Computed values

At the WC level, BaSnZr2O6 in #38 shows a hole mass (harmonic mean over directions) of 2.857 m_e.

At the PBEsol level, CsICl6 in #148 shows a hole mass (harmonic mean over directions) of 1.852 m_e and a median energy of the optical transitions of 4.524 eV.

According to r2SCAN, dolomite-type CdMgC2O6 (remark: doubtful) has a hole mass (harmonic mean over directions) of 2.742 m_e.

At the r2SCAN+D3(BJ) level, C10H10Cl2HgN6O2 in #2 (remark: doubtful) shows a hole mass (harmonic mean over directions) of 1.917 m_e.